Calculated properties

| crystal | case | method | remark | result |
|---|---|---|---|---|
| Hg substituting for Al at the Σ7 (321)[-111] symmetric tilt grain boundary in fcc Al | 0.30 nm² of GB area per Hg atom, stretched perpendicular to the GB plane at 0 K, in-plane lattice parameters fixed, bicrystal of 52 sites, 4.9 Å minimum width, GBs 14 Å apart, strain measured from the undoped bicrystal length, tension taken as positive | GGA-PBEsol | - | normal stress σ<sub>n</sub> (ε = 18%) 8.4 GPa; normal stress σ<sub>n</sub> (ε = 19.5%) 8.6 GPa; normal stress σ<sub>n</sub> (ε = 20.25%) 8.7 GPa |
| the Σ5 (210)[001] symmetric tilt grain boundary in fcc Cu | pulled along its normal at 0 K with the lateral lattice held, 30-site bicrystal 3.6 Å across at its narrowest with boundaries 12 Å apart, 450 eV cutoff, strain counted from the clean bicrystal's length, tension positive | GGA-PBEsol | not fully relaxed | normal stress σ<sub>n</sub> (ε = 21.75%) 14.6 GPa; normal stress σ<sub>n</sub> (ε = 22.5%) 15.1 GPa; normal stress σ<sub>n</sub> (ε = 24%) 14.5 GPa |
| Σ3 (111)[1-10] symmetric tilt grain boundary in bcc W | loaded normal to the GB at 0 K, lateral dimensions fixed, 30-site bicrystal, minimum width 4.5 Å, GB spacing 14 Å, 450 eV cutoff, strain relative to the clean bicrystal length, tension positive | GGA-PBEsol | not fully relaxed | normal stress σ<sub>n</sub> (ε = 24%) 31.2 GPa |
| interstitial B at the Σ5 (310)[001] symmetric tilt grain boundary in bcc Mo | 0.31 nm² of GB area per B atom, stretched perpendicular to the GB plane at 0 K, in-plane lattice parameters fixed, bicrystal of 52 sites, 5.2 Å minimum width, GBs 13 Å apart, strain measured from the undoped bicrystal length, tension taken as positive | RPBE | - | normal stress σ<sub>n</sub> (ε = 0%) -4.1 GPa; normal stress σ<sub>n</sub> (ε = 3%) 7.4 GPa; normal stress σ<sub>n</sub> (ε = 6%) 16.6 GPa; normal stress σ<sub>n</sub> (ε = 9%) 23.6 GPa; normal stress σ<sub>n</sub> (ε = 12%) 26.8 GPa; normal stress σ<sub>n</sub> (ε = 15%) 28.6 GPa |
| a perfect crystal of fcc Ir | pulled normal to (113) at 0 K with the lateral lattice held and no shear, in its smallest cell, which allows no slip, tension positive | GGA-PBEsol | - | normal stress σ<sub>n</sub> (ε = 0%) 0.2 GPa; normal stress σ<sub>n</sub> (ε = 3%) 18.5 GPa; normal stress σ<sub>n</sub> (ε = 6%) 32.2 GPa; normal stress σ<sub>n</sub> (ε = 9%) 42.0 GPa; normal stress σ<sub>n</sub> (ε = 12%) 48.7 GPa; normal stress σ<sub>n</sub> (ε = 15%) 52.4 GPa |
| Zr substituting for Al at the Σ9 (221)[1-10] symmetric tilt grain boundary in CsCl-type NiAl | 0.25 nm² of GB area per Zr atom, stretched perpendicular to the GB plane at 0 K, in-plane lattice parameters fixed, bicrystal of 56 sites, 4.0 Å minimum width, GBs 14 Å apart, strain measured from the undoped bicrystal length, tension taken as positive | RPBE | a lower structure of the boundary may exist; not fully relaxed | normal stress σ<sub>n</sub> (ε = 26.25%) 12.8 GPa; normal stress σ<sub>n</sub> (ε = 27%) 12.6 GPa |